Calculated properties

[PBEsol ΔSCF on r2SCAN+rVV10 geometries] α-cristobalite SiO₂ (101) with silanol number αOH = 4.9 nm⁻² (single silanols), C atom (in C4H12NOSi; bonded to 3 H and N; one of 2 alike) of the adsorbed product of the step O-SiMe2(NMe2)* + N2O → O-SiMe(NMe2)(OMe)* + N2 (earlier: SiMe2(NMe2)2 binds at O-H and loses NMe2 as HNMe2), θ = 0.61 nm⁻² (remark: not checked against measurements; the product may have lower forms): C 1s core-level binding energy minus that of C bonded to 3 H and one N in SiMe2(NMe2)2(g) = 0.30 eV
[PBEsol ΔSCF on r2SCAN+rVV10 geometries] fluorinated m-HfO₂(-111) slab with 18.3 F atoms per nm² of surface, C atom (bonded to 3 F and C) of intact adsorbed CF3COOH, θ = 0.76 nm⁻² (remark: not checked against measurements; the surface is metastable, as it has a lower form; a bond of the surface opens): C 1s CLS vs. the C site with 3 F and one C as bonded neighbors in gas-phase CF₃COOH = -0.16 eV